Simulation summary

Calculations on cubic ZrN (zirconium mononitride) (space group Fm$\bar{3}$m) (under negative hydrostatic pressure) with RPBE yield a hydrostatic tensile stress at a mean linear strain of 0.8% of 5.37 GPa, a hydrostatic tensile stress at a mean linear strain of 2% of 12.4 GPa, a hydrostatic tensile stress at a mean linear strain of 4% of 21.5 GPa and a hydrostatic tensile stress at a mean linear strain of 6% of 28.2 GPa.